{"compound": "(010)-oriented orthorhombic Sc2Ru3Al surface", "space_group": "Cmmm", "system": "13.1 Å film", "method": "DFT-HSE06", "remark": "doubtful: it includes the strain energy of another functional's geometry", "surface energy [J/m2]": 2.07}
{"compound": "(010)-oriented monoclinic Cu2CdSiSSe3 surface", "space_group": "Cm", "system": "8.0 Å film", "method": "DFT-HSE06", "surface energy [J/m2]": 0.45}
{"compound": "Ti4CrAlN2", "space_group": "P-6m2", "system": "(11-20) surface, 4.4 Å film", "method": "DFT-PBEsol", "surface energy [J/m2]": 2.36}
{"compound": "(11-20)-oriented rhombohedral CsLiTlBi surface", "space_group": "R3m", "system": "7.3 Å film", "method": "DFT-HSE06", "surface energy [J/m2]": 0.27}
{"compound": "(100)-oriented tetragonal BaIrPdIn2 surface", "space_group": "P4/nmm", "system": "9.3 Å film", "method": "DFT (LDA)", "remark": "doubtful: it includes the strain energy of another functional's geometry", "surface energy [J/m2]": 1.06}
{"compound": "(100)-oriented orthorhombic Au2Zn3 surface", "space_group": "Fdd2", "system": "4.6 Å film", "method": "AM05", "remark": "doubtful: it includes the strain energy of another functional's geometry", "surface energy [J/m2]": 1.19}
{"compound": "CsTlF2", "space_group": "C2/m", "system": "(010) surface, 8.3 Å film", "method": "DFT-HSE06", "surface energy [J/m2]": 0.10}
{"compound": "(10-10)-oriented hexagonal BaRh2In surface", "space_group": "P63/mmc", "system": "12.0 Å film", "method": "optB88-vdW", "remark": "doubtful: it includes the strain energy of another functional's geometry", "surface energy [J/m2]": 1.44}
{"compound": "Sc2Pd2Sn", "space_group": "R-3m", "system": "(0001) surface, 14.7 Å film", "method": "r2SCAN+SOC", "surface energy [J/m2]": 1.36}
{"compound": "(010)-oriented orthorhombic HfTi2SiO8 surface", "space_group": "Cmm2", "system": "9.7 Å film", "method": "r2SCAN+D3(BJ)", "surface energy [J/m2]": 1.35}
{"compound": "(11-20)-oriented rhombohedral VTa2NbC4 surface", "space_group": "R-3m", "system": "6.2 Å film", "method": "HSE12", "remark": "doubtful: it includes the strain energy of another functional's geometry", "surface energy [J/m2]": 3.49}
{"compound": "Hf2VCN2", "space_group": "P3m1", "system": "(11-20) surface, 6.3 Å film", "method": "DFT-r2SCAN", "surface energy [J/m2]": 3.01}